Calculated properties

## gas-phase ion-pair formation e⁻ + Ti(NMe2)3(O2CH) → Ti(NMe2)2(O2CH)⁻ + NMe2⁺ (rearranged) + e⁻
ωB97M-V//ωB97X-D3(BJ) results
remark: not checked against measurements; a ground state's spin is unsure
thermodynamic threshold (T = 0 K): 8.32 eV